Simulation summary

Q: What does r²SCAN give for Fe2WGa [Fm-3m]?
A: The volume per atom is 12.9 Å³ per atom.